Calculated properties

Q: What does GGA-PBE give for AlAs₆Ga₅ [Cm]?
A: The directional harmonic mean hole mass ⟨1/mh*⟩⁻¹ is 0.076 mₑ.